* monoclinic Fe₆NiGe (C2/m): r2SCAN + spin-orbit coupling orbital moments (spins along [0.19 0 1], Ni) 0.072 μB, orbital moments (spins along [1 0 0.21], Ni) 0.066 μB
* YMg2Ni9 (R-3m): r2SCAN + spin-orbit coupling orbital moments (spins along a, Y) -0.004 μB
* tetragonal Hf₂Co₂Ag (P4/mbm): r2SCAN + spin-orbit coupling orbital moments (spins along c, Hf) 0.008 μB, orbital moments (spins along [110], Hf) -0.003 μB, orbital moments (spins along [110], Co) 0.064 μB
* cubic Fr₂LiMoI₆ (Fm-3m): r2SCAN + spin-orbit coupling orbital moments (spins along c, Mo) 0.040 μB, orbital moments (spins along a, Mo) 0.040 μB
* monoclinic Li₄PbMnO₆ (C2): r2SCAN + spin-orbit coupling orbital moments (spins along [0.30 0.06 1], Mn) -0.014 μB, orbital moments (spins along [0.56 1 −0.20], Mn) -0.014 μB
* cubic MnRhPtCu (F-43m): r2SCAN + spin-orbit coupling orbital moments (spins along [1 −1 1], Mn) 0.032 μB, orbital moments (spins along [1 −1 1], Pt) -0.006 μB, orbital moments (spins along [110], Mn) 0.034 μB
* tetragonal Ti₅VAu₂ (P-4m2): r2SCAN + spin-orbit coupling orbital moments (spins along b, Au) 0.008 μB
* hexagonal FeNi₆Sn (P-6m2): r2SCAN + spin-orbit coupling orbital moments (spins along c, Fe) 0.055 μB, orbital moments (spins along a, Fe) 0.064 μB
* Co5Ir (Cmmm): r2SCAN + spin-orbit coupling orbital moments (spins along b, Ir) 0.136 μB, orbital moments (spins along c, Ir) 0.142 μB
* orthorhombic RuOF₂ (Pca2₁): r2SCAN + spin-orbit coupling orbital moments (spins along c, Ru) 0.023 μB, orbital moments (spins along a, Ru) 0.028 μB
* monoclinic Sr₂CaIrO₆ (P2₁/c): r2SCAN + spin-orbit coupling orbital moments (spins along [1 0 0.53], Ir) -0.024 μB, orbital moments (spins along [1 0 −0.79], Ir) -0.025 μB
* ZnFeIrO6 (P-31c): r2SCAN + spin-orbit coupling orbital moments (spins along [103], Fe) 0.005 μB, orbital moments (spins along [103], Ir) -0.017 μB, orbital moments (spins along [103], O) 0.007 μB, orbital moments (spins along [120], Fe) 0.002 μB, orbital moments (spins along [120], Ir) 0.017 μB, orbital moments (spins along [120], O) 0.007 μB
* tetragonal MnRuZn₂ (I4/mmm): r2SCAN + spin-orbit coupling orbital moments (spins along c, Mn) 0.020 μB, orbital moments (spins along c, Ru) 0.034 μB, orbital moments (spins along c, Zn) -0.001 μB, orbital moments (spins along a, Mn) 0.011 μB, orbital moments (spins along a, Ru) 0.039 μB, orbital moments (spins along a, Zn) -0.002 μB
* orthorhombic Mn₂PdAu (Pmmm): r2SCAN + spin-orbit coupling orbital moments (spins along b, Mn) 0.004 μB, orbital moments (spins along c, Mn) 0.004 μB
* Gd2O2(SeO4) (I-42m): r2SCAN + spin-orbit coupling orbital moments (spins along c, Gd) 0.017 μB, orbital moments (spins along a, Gd) 0.014 μB
* tetragonal PtCrHfO₆ (P4₂nm): r2SCAN + spin-orbit coupling orbital moments (spins along a, Pt) 0.003 μB
* Ti2CrIn (P4/mmm): r2SCAN + spin-orbit coupling orbital moments (spins along c, Ti) -0.010 μB, orbital moments (spins along c, Cr) -0.004 μB, orbital moments (spins along a, Cr) -0.005 μB
* tetragonal ScTiCr₄ (I-4m2): r2SCAN + spin-orbit coupling orbital moments (spins along c, Cr) -0.016 μB, orbital moments (spins along a, Cr) -0.015 μB
* tetragonal Fe₂Ni₅Cu (I4/mmm): r2SCAN + spin-orbit coupling orbital moments (spins along c, Fe) 0.052 μB, orbital moments (spins along a, Fe) 0.054 μB
* tetragonal Mn₃Co₄Sb (I4/mmm): r2SCAN + spin-orbit coupling orbital moments (spins along c, Co) 0.030 μB, orbital moments (spins along c, Sb) 0.005 μB, orbital moments (spins along a, Sb) 0.005 μB
* ScCoGa (P-62m): r2SCAN + spin-orbit coupling orbital moments (spins along c, Ga) 0.000 μB, orbital moments (spins along a, Ga) -0.002 μB
* tetragonal Hf₂FePt₉ (P4/mmm): r2SCAN + spin-orbit coupling orbital moments (spins along a, Fe) 0.056 μB, orbital moments (spins along c, Fe) 0.060 μB
* tetragonal TiVZn₂ (P4/mmm): r2SCAN + spin-orbit coupling orbital moments (spins along [1 −1 0], Ti) -0.011 μB, orbital moments (spins along [1 −1 0], V) -0.025 μB
* orthorhombic RbBeMnS₃ (Cmcm): r2SCAN + spin-orbit coupling orbital moments (spins along c, Mn) -0.004 μB, orbital moments (spins along b, Mn) 0.005 μB